* PtNi4 (I4/m, tetragonal): BLYP magnetic moment 0.6 Bohr magnetons per atom
* SnGe6Si (I-4, tetragonal): SevenNet-0 (machine-learned potential) cell volume per atom 25 Å^3/atom